Computed values

With r²SCAN+rVV10, we obtain for a surface Al atom (bonded to F and 3 O; 1.6 Å below the adsorbate-free surface's top heavy atom) beside intact adsorbed aniline on Al2O3 (amorphous, 7.2 surface F per nm²) (θ = 0.90 nm⁻²) (remark: one small patch, and a learned potential made the glass; the surface is metastable, as it has a lower form; a bond of the surface opens) an Al-F bond distance of 1.66 Å, a shortest Al–O bond length of 1.76 Å and an Al-O bond length (max) of 1.85 Å.